Calculated properties

Compound	Case	Functional	Remark	Lowest-formation-energy charge state across the whole amorphous InGaZnO4 band gap [e]
Ge_Si near the a-SiO2/a-InGaZnO4 interface	0.9 Å from interface 2 in a-SiO2, coordinated by 4 O	HISS	one site in one model; shallow levels aren't counted	0.00
Ti_Ga-H complex near the a-HfO2/a-InGaZnO4 interface	in the amorphous InGaZnO4, 2.9 Å away from interface 1	DFT (r2SCAN)	one site in one model; shallow levels aren't counted	2
La_Al-H complex near the a-Al2O3/a-InGaZnO4 interface	in the amorphous Al2O3, 1.1 Å away from interface 1	DFT (r2SCAN)	one site in one model; shallow levels aren't counted; includes a wider rearrangement of the stack	1